Computed values

Task: estimate the SevenNet-l3i5 (machine-learned potential) result for RbCuSe (P6₃/mmc, hexagonal).
Answer: K_0 34 GPa

Task: estimate the HSE06 result for PbGe₃Te₄ (Pm, monoclinic).
Answer: ρ_calc 6.569 g/cc and average nearest-neighbor distance ⟨d_NN⟩ 2.854 Å

Q: What does HSE06 give for ordered Cs₀.₅K₀.₅ZnSb₀.₇₅P₀.₂₅ (Cm, monoclinic) (ε_[001] = +1.6%, uniaxial)?
A: The calculated band gap is 0.68 eV.

Q: What does MACE-MPA-0 (machine-learned potential) give for Ca2RuCuO6 (R3)?
A: The C44 is 19.24 GPa, the polycrystalline Poisson's ratio ν (Hill average) is 0.390, the longitudinal wave speed c_L in a polycrystal is 5.328 km s⁻¹, the transverse elastic wave velocity in the polycrystal is 2.260 km s⁻¹ and the Debye temperature from elastic constants is 333.3 K.

Q: What does PBEsol give for Cr₅Co (Cmmm, orthorhombic) (remark: not the ground state)?
A: The E_f is 0.09 eV/atom.

Q: What does r2SCAN give for AlSr₂NbO₆ (I4/mmm, tetragonal) (ordered, space group P4/mmm, 100% unlike pairs)?
A: The relative energy taking the P4/mmm atomic ordering with 33% unlike-species pairs as zero is -61.48 meV per atom.

Task: estimate the r2SCAN result for Zn2HgTe3 (P1) (+2.4% uniaxial strain along [001]).
Answer: ΔE vs. the undeformed cell 2.824 meV per atom and uniaxial stress (+ tensile, − compressive) 1.343 GPa

Q: What does r2SCAN give for Cd₂GeSe₄ (Ama2, orthorhombic)?
A: The ΔE vs. I-4 order is 106.7 meV per atom.

Q: What does HSE06 give for Be2AlGaSi2As6 (P1)?
A: The E_f is -0.37 eV/atom.

Task: estimate the PBEsol result for ordered TaNiAl₀.₅In₀.₅ (P-4m2, tetragonal).
Answer: lowest q = 0 optical phonon frequency ν_opt (minus sign if imaginary) 94.84 1/cm

Task: estimate the r2SCAN result for ordered Zn₀.₄Cd₀.₆Se₀.₂Te₀.₈ (Cm, monoclinic).
Answer: electron effective mass m* 0.10 m_0

Q: What does HSE06 give for Sr5SSe4 (Immm) (on the lattice of Ba5SSe4)?
A: The average nearest-neighbor distance ⟨d_NN⟩ is 3.268 Å and the average Sr-site bond length (6 nearest neighbors) is 3.293 Å.